Computed values

With scalar-relativistic LDA, we obtain for the iron–hafnium neutral-atom pair in isolation (energies in the center-of-mass system, collision at zero impact parameter, lowest state found) (remark: not checked against measurements; lacks spin-orbit coupling, which matters here) a distance of closest approach r_0 at E = 1 eV of 1.474 Å, a distance of closest approach r_0 at E = 3 eV of 1.439 Å, a distance of closest approach r_0 at E = 10 eV of 1.352 Å, a distance of closest approach r_0 at E = 30 eV of 1.218 Å and a distance of closest approach r_0 at E = 100 eV of 1.022 Å.